Task: estimate the PBEsol result for Ga₂RhSr₆ (#189).
Answer: wavenumber of the lowest-lying optical phonon at the Brillouin zone centre (negative if imaginary) 47.25 1/cm

Task: estimate the r2SCAN result for Ga₃AlAu₄Zr₄ (#215).
Answer: Voigt–Reuss–Hill shear modulus 55.74 GPa, VRH Young's modulus 146.1 GPa, elastic stiffness c11 183.1 GPa, elastic stiffness c12 101.2 GPa, elastic stiffness c44 68.50 GPa and Poisson's ratio from the Hill-averaged bulk and shear moduli 0.310